[HSE12] Al3GaO4 [C2, #5], under biaxial strain of -1% in the (001) plane: strong-absorption onset (α = 10 μm⁻¹) = 3.891 eV, R(589 nm) = 11.11 %, n at 589 nm = 2.000, k at 589 nm = 0.000, n at 193 nm = 1.985, k at 193 nm = 0.801
[HSE06] MgCdAgInS4 [Cm, #8], +1.8% shear, axes [001] and [010]: strong-absorption onset (α = 10 μm⁻¹) = 3.856 eV, R(589 nm) = 17.01 %, n at 589 nm = 2.394, k at 589 nm = 0.134, n at 193 nm = 2.496, k at 193 nm = 1.371
[PBEsol] BaNiTe2O8 [R-3, #148]: strong-absorption onset (α = 10 μm⁻¹) = 1.371 eV, R(589 nm) = 15.78 %, n at 589 nm = 2.215, k at 589 nm = 0.429, n at 193 nm = 2.115, k at 193 nm = 0.683
[HSE06] Y2Ga4AlInN8 [Amm2]: strong-absorption onset (α = 10 μm⁻¹) = 3.724 eV, R(589 nm) = 18.03 %, n at 589 nm = 2.476, k at 589 nm = 0.000, n at 193 nm = 2.695, k at 193 nm = 1.567